GaBNP [P3m1, trigonal] by DFT (PBE) → reciprocal of the direction-averaged inverse hole effective mass 0.396 mₑ
zincblende aluminium arsenide, +2% biaxial strain in the (111) plane by MS2 → reciprocal of the direction-averaged inverse hole effective mass 0.278 mₑ, elastic strain energy 9.591 meV atom⁻¹, average in-plane stress (tensile positive) 3.258 GPa
ZB indium monophosphide, -2.25% uniaxial strain along [001] by GLLB-SC → reciprocal of the direction-averaged inverse hole effective mass 0.176 mₑ [experiment: unstrained InP (F-43m): hole mass 0.56 m_e (300 K)]
YAlN2 [P3m1], +2% biaxial strain in the (0001) plane, other dimensions held by rSCAN (remark: doubtful) → reciprocal of the direction-averaged inverse hole effective mass 3.036 mₑ
SrZnAsF [P4/nmm, tetragonal] by DFT (PBEsol) (remark: doubtful) → reciprocal of the direction-averaged inverse hole effective mass 0.339 mₑ
GaAl₃As₄ [P3m1, trigonal] by PW91 → reciprocal of the direction-averaged inverse hole effective mass 0.213 mₑ
CaAlSiH [P3m1, trigonal] by GLLB-SC → reciprocal of the direction-averaged inverse hole effective mass 0.380 mₑ
sodium indate [R3̄m, rhombohedral] by DFT-LDA (remark: doubtful) → reciprocal of the direction-averaged inverse hole effective mass 1.420 mₑ
anti-CdCl2-type dicesium oxide by DFT-LDA → reciprocal of the direction-averaged inverse hole effective mass 1.468 mₑ
InAlP₂ [P3m1, trigonal], +1.6% biaxial strain in the (0001) plane, other dimensions held by PBE+SOC → reciprocal of the direction-averaged inverse hole effective mass 0.328 mₑ
zincblende boron monophosphide [F4̄3m, cubic], -1.5% biaxial strain in the (111) plane by DFT (PBEsol) → reciprocal of the direction-averaged inverse hole effective mass 0.287 mₑ, elastic strain energy 8.223 meV atom⁻¹, average in-plane stress (tensile positive) -7.264 GPa
cesium strontium chloride [Pm3̄m, cubic], on the lattice of CsCdCl3 by PBEsol+D3 (remark: doubtful) → reciprocal of the direction-averaged inverse hole effective mass 0.768 mₑ
KTaO3 [Pm-3m], at 20 GPa by DFT-LDA (remark: doubtful) → reciprocal of the direction-averaged inverse hole effective mass 1.315 mₑ
CdMg₂N₂ [P3̄m1, trigonal] by MS2 (remark: doubtful) → reciprocal of the direction-averaged inverse hole effective mass 1.221 mₑ
rubidium silver bismuth chloride [Fm3̄m, cubic] by DFT (PBEsol) → reciprocal of the direction-averaged inverse hole effective mass 0.381 mₑ
antifluorite dirubidium sulfide, +0.75% uniaxial strain along [001] by DFT (r2SCAN) (remark: doubtful) → reciprocal of the direction-averaged inverse hole effective mass 2.816 mₑ